Calculated properties

r²SCAN+rVV10 gives a shorted capacitor of polar (Pca21) Hf0.5Zr0.5O2 (111) between Ru(0001) electrodes (4 cation planes thick, ordered alloy, hcp Ru strained to fit the film, abrupt single-domain model, polarization counted from cubic fluorite, at the interface that the polarization points away from) (remark: not checked against measurements) a distance from the film's outermost cations to the electrode's first plane of 2.90 Å, a buckling of the electrode's first plane of 0.15 Å, a Bader charge of the nearer half of the electrode of 1.39 e/nm², a mean Bader charge of the film's outermost O of -1.24 e and a greatest height of the film's O beyond its outermost cations of 0.99 Å.
r²SCAN+rVV10 gives the short-circuited Mo(110)/Pca2_1-Hf<sub>0.5</sub>Zr<sub>0.5</sub>O<sub>2</sub>(001)/Mo(110) heterostructure (8 cation planes thick, ordered alloy, bcc Mo strained to fit the film, abrupt single-domain model, polarization counted from cubic fluorite, with W in place of all the outermost cations and 1 O added for each outermost cation at its top interface, polarized toward the top interface, at the interface that the polarization points away from) (remark: not checked against measurements) a distance from the film's outermost cations to the electrode's first plane of 2.79 Å, a buckling of the electrode's first plane of 0.27 Å, a Bader charge of the nearer half of the electrode of 3.02 e/nm², a mean Bader charge of the film's outermost O of -1.25 e and a greatest height of the film's O beyond its outermost cations of 1.47 Å.